| crystal | space group | system | theory | photon energy at which absorption reaches 1 per μm [eV] |
|---|---|---|---|---|
| monoclinic Si2As11 | P2/m | gap: HSE06, wavelength: 589, thickness: 500 | r2SCAN with independent particles and HSE06's gap, where absorption reaches 1 per μm | 0.81 |